When H4 Li1 Pd3 (space group I4/mmm, No. 139) is calculated with r2SCAN, the D_calc is 8.23 g/cc, the energy relative to competing phases is 28 meV/atom, the cohesive energy (E_coh) is 3.12 eV per atom and the density of states at the Fermi level is 0.20 per eV per atom.
When CoTe3 (space group Pnnm) is calculated with r²SCAN+rVV10, the D_calc is 7.62 g/cc, the energy relative to competing phases is 27 meV/atom, the cohesive energy (E_coh) is 3.24 eV per atom and the density of states at the Fermi level is 0.18 per eV per atom.
When CuNiF6 (space group P-1) is calculated with r²SCAN+U, the D_calc is 4.56 g/cc and the energy relative to competing phases is 24 meV/atom.
We ran r²SCAN+rVV10 on Bi4 Cd1 S7 (space group P-3m1, No. 164) and found that its D_calc is 6.47 g/cc, its energy relative to competing phases is 32 meV/atom and its cohesive energy (E_coh) is 3.23 eV per atom.
We ran r2SCAN on La3 O13 Pb1 Si3 Tb1 (space group P63, No. 173) and found that its D_calc is 6.15 g/cc and its energy relative to competing phases is 2 meV/atom.
When Bi2HgS4 (space group C2/m) is calculated with r²SCAN+D4, the D_calc is 6.91 g/cc. Measurements on Bi2HgS4 (grumiplucite, C2/m) find a density of 7.02 g/cm³ (calculated from X-ray cell).
We ran r2SCAN on rubidium tetracyanoborate (space group I41/a, No. 88) and found that its D_calc is 1.79 g/cc, its energy relative to competing phases is 393 meV/atom and its cohesive energy (E_coh) is 5.69 eV per atom. Experimentally, RbBC4N4 (I41/a) has a density of 1.764 g/cm³ (tetragonal, calculated from X-ray cell).
We ran r2SCAN on Ca1 Cu2 O4 Sn1 (space group C2/m, No. 12) and found that its D_calc is 5.11 g/cc, its energy relative to competing phases is 50 meV/atom and its cohesive energy (E_coh) is 4.75 eV per atom.
We ran r2SCAN on Al1 B4 Mn2 (space group Immm, No. 71) and found that its D_calc is 5.09 g/cc, its energy relative to competing phases is 53 meV/atom, its cohesive energy (E_coh) is 5.22 eV per atom and its density of states at the Fermi level is 0.21 per eV per atom.
We ran r²SCAN+rVV10 on CaCu2Si2 (space group I4/mmm) and found that its D_calc is 4.66 g/cc, its energy relative to competing phases is -35 meV/atom, its cohesive energy (E_coh) is 4.46 eV per atom and its density of states at the Fermi level is 0.29 per eV per atom.
When Ca1 Ni2 O5 (space group Pmmn, No. 59) is calculated with r²SCAN+U, the D_calc is 3.84 g/cc and the energy relative to competing phases is 124 meV/atom.
We ran r²SCAN+rVV10 on Hg2 In4 P5 Se1 (space group Cm, No. 8) and found that its D_calc is 5.86 g/cc, its energy relative to competing phases is 98 meV/atom, its cohesive energy (E_coh) is 2.90 eV per atom and its density of states at the Fermi level is 0.28 per eV per atom.
We ran vdW-DF3-opt2 on lithium borocarbide (space group R3m, No. 160) and found that its D_calc is 2.08 g/cc and its energy relative to competing phases is 47 meV/atom.
We ran r2SCAN on Mn3Fe4Co8Ga (space group Pm-3m) and found that its D_calc is 8.40 g/cc, its energy relative to competing phases is 20 meV/atom, its cohesive energy (E_coh) is 4.52 eV per atom and its density of states at the Fermi level is 0.35 per eV per atom.
When Ca1 O4 Sc3 (space group R-3m, No. 166) is calculated with r2SCAN, the D_calc is 4.30 g/cc, the energy relative to competing phases is 103 meV/atom, the cohesive energy (E_coh) is 6.32 eV per atom and the density of states at the Fermi level is 0.35 per eV per atom.
When Be2 Ni3 Si2 (space group R3m, No. 160) is calculated with r2SCAN, the D_calc is 5.64 g/cc, the energy relative to competing phases is 15 meV/atom, the cohesive energy (E_coh) is 4.87 eV per atom and the density of states at the Fermi level is 0.32 per eV per atom.